Q: What does HSE06-D3(BJ)//r2SCAN+rVV10 give for the reaction SiMe3(NMe2) → SiMe3* + NMe2* (SiMe3(NMe2) = (dimethylamino)trimethylsilane) on amorphous Al2O3 with no terminating surface groups (1.11 nm² cell) (remark: not checked against measurements; one patch of a glass that a learned potential made)?
A: The adsorbed-product state energy with respect to the isolated reactants is -2.30 eV.

Q: What does RPBE on r2SCAN+rVV10 geometries give for isolated Fe atom on a suspended pristine GaSe monolayer (remark: not checked against measurements; a trap on the path costs more to leave)?
A: The trans-sheet penetration energy barrier measured from the as-landed position is 0.09 eV.

Task: estimate the rev-vdW-DF2 result for the reaction Ru(dmbd)(CO)3* → Ru(CO)3* + dmbd* on Ru(0001) precovered with 7.5 O per nm² (1.59 nm² cell, dmbd: 2,3-dimethylbutadiene) (remark: this method missed its lab check on clean surfaces' barriers; a lower path may have been missed; only an estimate, as no saddle converged).
Answer: apparent activation energy relative to the gas-phase reactant -0.75 eV

Q: What does r2SCAN+rVV10//rev-vdW-DF2 give for Rh(CH3)(CO)2* → Rh(CO)2* + CH3* on Rh(211) (remark: this method puts whole depositions too far uphill; the slab's lower magnetic state isn't used)?
A: The ΔrE for separately adsorbed species is -0.30 eV.

Task: estimate the HSE06 on r2SCAN geometries result for a Ga atom (with a share of the trapped electrons; neighbours O at 1.86, 1.92 and 1.99 Å; nearest metal In at 2.73 Å; 1.74 Å from the defect) at an O vacancy holding one H (charge -1; as H on metal; the missing O was bonded to 2 In and 1 Ga; nearest metals Ga at 1.7 Å, In at 1.8 Å, In at 2.2 Å, Ga at 3.3 Å and Zn at 3.5 Å) in a-InGaZnO4 (cooling rate 3 K/ps) (remark: such values missed their lab check; a learned potential made the glass; it may ionize in a larger cell; metals trap two of the electrons, and in HSE06 such forms are almost never as stable as charge +1; the sign means little, as η is near 1).
Answer: ⁷¹Ga quadrupole coupling constant (C_Q) 22.4 MHz and asymmetry parameter of the nuclear quadrupole interaction 0.96

Task: estimate the DFT-LDA result for polar orthorhombic Hf0.5Zr0.5O2 (space group 29) with cation-site Y at 6.25% and compensating O vacancies on 1.56% of the O sublattice ((111) film at +3% biaxial strain, one quasi-random Hf15Zr15Y2O63 cell, uniform polarization reversal through the tetragonal structure) (remark: the same calculation in r2SCAN+rVV10 missed its lab check; the tetragonal structure is distorted; real films switch at far lower fields).
Answer: intrinsic coercive field from max. dE/dP along the path, forward switching 15.5 MV/cm and intrinsic coercive field from max. dE/dP along the path, backward switching 7.9 MV/cm

Task: estimate the HSE06+rVV10 on r2SCAN+rVV10 geometries result for one Ga atom on free-standing monolayer h-BN with a four-atom hole (one N and its three neighbours) whose 6 rim atoms each carry one H (where it lands, in a periodic sheet of 74 atoms).
Answer: absolute HOMO level on the vacuum scale, atom side -3.54 eV and LUMO energy relative to the vacuum level on the atom's side -2.01 eV

Task: estimate the rev-vdW-DF2 on r2SCAN+rVV10 geometries result for one Cr atom on defect-free freestanding single-layer 1T-PtSe2 (remark: not checked against measurements; may not be converged; a trap on the path costs more to leave; assumes that the spin changes freely).
Answer: trans-sheet penetration energy barrier measured from the as-landed position 0.12 eV

Task: estimate the DFT (PBEsol) result for GB diffusion of Pd in the Σ5 (310)[001] symmetric tilt GB of fcc Au (remark: the same calculation in r2SCAN missed its lab check).
Answer: relative energy of substitutional Pd, referenced to the most stable Pd state there 0.00 eV and substitutional palladium–gold vacancy pair energy relative to the most stable palladium state there 0.18 eV

Q: What does r2SCAN meta-GGA give for Re replacing Si (ReSi) in beta-Si3N4 [P63/m, No. 176]?
A: The minimum Re–N interatomic distance in charge state +2 is 1.85 Å, the off-center distance of the Re dopant, charge state +2 is 0.14 Å, the minimum Re–N interatomic distance in charge state +1 is 1.87 Å, the off-center distance of the Re dopant, charge state +1 is 0.23 Å, the minimum Re–N interatomic distance in charge state 0 is 1.91 Å and the off-center distance of the Re dopant, charge state 0 is 0.34 Å.

Task: estimate the r2SCAN on r2SCAN+rVV10 geometries result for the reaction Mg-O + H2O → Mg-OH + H-O of one molecule with one Mg-O bond in glassy MgSiO3 (at one 1.99 Å bond picked as typical, with the attacked Mg bonded to 5 O, and the leaving O to 1 Si and 2 Mg at angles of 121° and 145° to the bond) (remark: not checked against measurements; a learned potential made the glass; other bonds change too; the search is unsure in glasses with a metal).
Answer: reactant complex energy with respect to the isolated molecule and the empty glass -0.21 eV

Task: estimate the DFT (PBEsol) result for polar orthorhombic (Pca21) ZrO2 with La on 6.25% of the cation sites and Ta on 6.25% of the cation sites ((001) film at 0% biaxial strain, one quasi-random Zr28La2Ta2O64 cell) (remark: not checked against measurements).
Answer: cell parameter a 5.276 Å, lattice parameter b 5.086 Å and cell parameter c 5.104 Å

Q: What does B2GP-PLYP-D3(BJ)//ωB97X-D3(BJ) give for the gas-phase dissociative ionization e⁻ + TiCl(OEt) → TiCl + OEt⁺ (rearranged) + 2 e⁻ (remark: not checked against measurements)?
A: The thermochemical threshold at 0 K is 11.24 eV.

Task: estimate the ωB97M-V//ωB97X-D3(BJ) result for gaseous Si(O)HMe (name: hydrido(methyl)oxosilicon).
Answer: O 2p character of the vertically ionized orbital 80 %, H 1s character of the vertically ionized orbital 9 %, C 2p character of the vertically ionized orbital 7 % and root-mean-square orbital radius r_rms of the electron removed by vertical ionization 1.4 Å

Task: estimate the r2SCAN+rVV10 result for the reaction SiHCl3(g) → SiHCl2* + Cl* (dissociative adsorption; the two halves go to the two atoms of one dimer) at whichever two nearby dimer atoms give the lowest path (bare Si and bare Si) on clean Si(001)-2×1, calculated in a cell of four dimers (1.18 nm² cell) (remark: not checked against measurements).
Answer: reactant adsorption energy (negative if bound) -0.40 eV and E(product) − E(separated reactants) -2.45 eV

Task: estimate the r2SCAN meta-GGA result for wurtzite ZnO with uncompensated vacancies on 4.17% of the O sites (stress-free, Zn48O46 cell) (remark: not checked against measurements).
Answer: c-axis longitudinal acoustic velocity with piezoelectric stiffening 6.13 km s⁻¹

Q: What does RPBE//rev-vdW-DF2 give for the formation of 2 CH2* from adsorbed C2H4 on the Si-terminated (011) facet of PtSi (axis lengths c > a > b)?
A: The forward activation barrier from the adsorbed reactant is 2.34 eV and the apparent activation energy relative to the gas-phase reactant is 1.02 eV.

Task: estimate the r2SCAN-D4//ωB97X-D3(BJ) result for the gas-phase dissociative ionization e⁻ + TaF2Cl3 → TaF2Cl2 + Cl⁺ + 2 e⁻ (remark: not checked against measurements).
Answer: thermochemical threshold at 0 K 17.18 eV

Task: estimate the RPBE//r2SCAN+rVV10 result for the reaction O-H* + SiMe3Cl + MeNH2 → O-SiMe3* + MeNH2·HCl (first ligand exchange) on α-cristobalite SiO2(101) with 4.9 single silanols per nm² (1.63 nm² cell) (remark: not checked against measurements).
Answer: coadsorption energy of the two molecules prior to reaction (negative when bound) -0.17 eV, reaction energy after desorption of the gaseous product, relative to the separated reactants -0.25 eV, E_rxn at the most stable site found (separated products vs. separated reactants) -0.25 eV, energy change from separated reactants to products still adsorbed on the surface -0.62 eV and energy of desorption of the gaseous product 0.38 eV

Q: What does LAK on r2SCAN geometries give for an O atom (bonded to 1 Ga and 3 Zn at 1.85 to 2.25 Å) in amorphous multicomponent oxide with In, Ga and Zn cations in a mole ratio of 1:3:2 (defect-free, quenched sample 4) (remark: such values missed their lab check; a learned potential made the glass)?
A: The ¹⁷O quadrupolar coupling constant C_Q is -1.65 MHz.

Task: estimate the scalar-relativistic PBE0 result for an isolated neutral Te–Hf atom pair (lowest electronic state found, spin-unrestricted) (remark: unlike r2SCAN's).
Answer: 2M_S at R = 0.4 Å 2

Q: What does scalar-relativistic ωB97M-V give for an isolated neutral I–Xe atom pair (lowest electronic state found, relative to the separate atoms) (remark: not checked against measurements)?
A: The pair potential V(r) at r = 0.8 Å is 817.3 eV, the pair potential V(r) at r = 0.9 Å is 528.7 eV, the pair potential V(r) at r = 1 Å is 347.7 eV, the pair potential V(r) at r = 1.1 Å is 235.6 eV, the pair potential V(r) at r = 1.2 Å is 164.0 eV and the pair potential V(r) at r = 1.3 Å is 116.4 eV.

Q: What does r2SCAN meta-GGA give for interstitial H in amorphous In-Ga-Zn oxide (In:Ga:Zn = 1:2:1) (171-atom sample no. 2, Fermi level at the conduction band minimum, against ½H2) (remark: a learned potential made the glass; the activation energy is too high, to judge by measurements)?
A: The E_form,min + E_mig (long-range), charge +1 is 0.11 eV.

Task: estimate the transition-state theory on rev-vdW-DF2//r2SCAN+rVV10 result for tricarbonyl(trimethylenemethane)ruthenium adsorbed on a full inhibitor layer of bis(dimethylamino)dimethylsilane (bound by SiMe2(NMe2)2 + H* → SiC4H12N* + C2H7N; 1.9 per nm²), less one molecule per cell, on disordered RuO2 layer on Ru(0001), with 3.8 OH per nm² (a model of ruthenium's native oxide) (1.57 nm² cell) (remark: not checked against measurements; its electronic state is in doubt; one patch of a glass that a learned potential made; with estimated vibrations).
Answer: Arrhenius parameter Ea of molecular desorption at 250 °C 0.57 eV, log10 k_des (k_des in s⁻¹) for desorption of the intact molecule at 150 °C 10.8, log10 k_des (k_des in s⁻¹) for desorption of the intact molecule at 250 °C 12.1 and log10 k_des (k_des in s⁻¹) for desorption of the intact molecule at 350 °C 13.0

Task: estimate the HSE06 on r2SCAN geometries (VASP) result for substitutional C on the As site at the (111) intrinsic stacking fault in InAs [F-43m, No. 216] (charge -1, relative to its site in the bulk on the polar fault's lower-energy side) (remark: not checked against measurements; uncertain by about 0.005 eV from the potential step across the fault).
Answer: relative energy of the site in a hexagonally stacked layer 0.4 Å from the fault centre towards the anion-terminated face 0.033 eV, segregation energy in a hexagonally stacked layer 3.1 Å from the fault centre towards the cation face 0.039 eV and site energy at 4.0 Å from the fault center toward the anion face (cubic stacking) 0.007 eV

Task: estimate the HSE06 hybrid DFT result for interstitial Li in ZrSiO4 [I41/amd] (with the pure elements as reservoirs) (remark: a lower state may be missing; not checked against measurements).
Answer: formation energy (EF = Eg/2) -1.34 eV, favoured charge state with the Fermi energy at the middle of the band gap 1 e, defect formation energy ΔHD,q (q = +1, EF = EV) -4.56 eV and defect formation energy ΔHD,q (q = 0, EF = EV) 1.21 eV

Q: What does r2SCAN+rVV10 give for a single NH3 molecule on freestanding graphene with a pore formed by removing one six-carbon ring and substituting O for the 6 edge atoms (at the transition state for passing through)?
A: The harmonic frequency of the adsorbate's highest mode (frozen substrate) is 3691 1/cm, the 2nd highest guest harmonic frequency in the rigid-sheet approximation is 3688 1/cm, the 3rd highest harmonic normal-mode frequency of the guest with all host atoms frozen is 3564 1/cm, the 4th highest harmonic wavenumber of the guest species (membrane atoms fixed) is 1663 1/cm, the 5th highest harmonic wavenumber of the guest species (membrane atoms fixed) is 1658 1/cm and the 6th highest harmonic wavenumber of the guest species (membrane atoms fixed) is 982 1/cm.

Task: estimate the ωB97M-V//r2SCAN+rVV10 result for NH3 on 4H-polytype SiC(000-1) whose top C atoms each carry one H (coverage 1.02 per nm², intact) (remark: not checked against measurements).
Answer: binding energy to the surface (negative if bound) -0.15 eV

Q: What does PBEsol on rescaled r2SCAN geometries give for a free-standing (0001) nanofilm (thickness 0.8 nm) of MoP [P-6m2, No. 187] (5 atomic layers, both faces P-terminated, 300 K, current along [1-100]) (remark: not checked against measurements)?
A: The ballistic conductance normalised to width is 8.51 G₀/nm, the ballistic conductance per unit cross-sectional area is 0.835 ×10¹⁵ S/m², the Sharvin conductance per unit area relative to the bulk value is 1.35 and the electrical conductivity normalized to the bulk value for the same constant relaxation time is 0.576.

Task: estimate the r2SCAN on r2SCAN+rVV10 geometries result for the reaction Si-H + H2O → Si-OH + H2 of one molecule with one Si-H bond in hydrogenated amorphous silicon carbonitride (SiCN:H) with 39% H (modelled as Si36N22C28H54) (at one 1.5 Å bond picked as typical, with the attacked Si bonded to 1 H, 1 N and 2 C, and the leaving H to 1 Si) (remark: barely checked against measurements; the glass is a bond-switching model; probably about 0.2 eV too low, to judge by coupled cluster on molecules).
Answer: energy of the transition state with respect to the separated reactants (free molecule and glass) 1.64 eV and E_act with respect to the molecule's most favorable state next to the bond 1.96 eV

Q: What does PW6B95-D3(BJ)//ωB97X-D3(BJ) give for the gas-phase reaction of CuI with SiH3 to give atomic copper and SiH3I (remark: the same calculation in ωB97M-V missed its lab check on transition metals' reaction enthalpies)?
A: The reaction enthalpy ΔHr (298 K) is -42.6 kJ/mol.

Q: What does LAK + Boltzmann transport with a constant mean free path give for SnRhZr [P-62c, No. 190] (r2SCAN structure) (remark: the same calculation in r2SCAN missed its lab check; so anisotropic that a polycrystal's value can lie far from the mean)?
A: The Hall carrier concentration nH at 295 K (from the magnitude of the mean RH) is 0.493 ×10²² cm⁻³ and the 295 K Hall mobility per nm of MFP is 3.57 cm²/Vs.